First-principles data

[N12] Ba2ZrTiO6 in Fm-3m, La substituting for Zr, 1 in 4 (remark: doubtful): net spin moment of the cell = 0.999 μB
[DD-RSH-CAM] skippenite (Bi2Se2Te), Ru dopant on a Bi site, 1 of 14 replaced: net spin moment of the cell = 1 μB
[HSE06] Ga2AlAsSe3 in Cm, Hg dopant on an Al site, 1 of 6 replaced (remark: doubtful): net spin moment of the cell = 0.000 μB
[r2SCAN+rVV10] zinc-blende BeS in F-43m, Pd dopant on a Be site, 1 of 27 replaced: net spin moment of the cell = 2 μB, largest spin moment on one atom = 0.777 μB
[r2SCAN] roquesite (CuInS2), W dopant on an In site, 1 of 10 replaced: net spin moment of the cell = 1.074 μB, largest spin moment on one atom = 0.605 μB
[PBEsol] RbScTl2Cl6 in R3, Co dopant on a Tl site (site 1 of 2), 1 of 6 replaced: net spin moment of the cell = 2 μB, largest spin moment on one atom = 1.871 μB
[PBEsol] BaZrO3 in I4/mcm, Cr dopant on a Zr site, 1 of 8 replaced: net spin moment of the cell = 2 μB, largest spin moment on one atom = 1.696 μB
[r2SCAN] Sc2InN3 in P4/mmm, neutral In vacancy, 48-atom cell (remark: doubtful): net spin moment of the cell = 0.165 μB, largest spin moment on one atom = 0.040 μB
[r2SCAN] Na2CoSnO4 in P2/m, N substituting for O (3-fold site), 1 in 16: net spin moment of the cell = 13 μB, largest spin moment on one atom = 2.726 μB
[PBEsol] MgCN2 in R-3m, Na dopant on a Mg site, 1 of 16 replaced (remark: doubtful): net spin moment of the cell = 0.352 μB, largest spin moment on one atom = 0.007 μB
[vdW-DF-cx] KLiSO4 in P63, P substituting for O (2-fold site), 1 in 24: net spin moment of the cell = 1 μB, largest spin moment on one atom = 0.776 μB
[r2SCAN+rVV10] wolframite-type InNbO4, Zn dopant on an In site, 1 of 4 replaced: net spin moment of the cell = 1 μB, largest spin moment on one atom = 0.132 μB
[PBEsol] Tl2GeF6 in Fm-3m, O substituting for F, 1 in 24: net spin moment of the cell = 1 μB, largest spin moment on one atom = 0.455 μB
[PBEsol+SOC] CsAuI4O12 in C2, N dopant on an O site (site 3 of 6), 8.33% N doping: net spin moment of the cell = 0.994 μB, largest spin moment on one atom = 0.541 μB, largest orbital moment on one atom, in size = 0.012 μB
[WC] tetragonal WO3 in P4/ncc, Ru dopant on a W site, 1 of 8 replaced (remark: doubtful: the moment doesn't fit the electron count, so bands are partly filled on this k-mesh): net spin moment of the cell = 1.775 μB, largest spin moment on one atom = 0.832 μB
[r2SCAN] Na5MoNO4 in Cmcm, S dopant on a N site, 1 of 4 replaced: net spin moment of the cell = 1 μB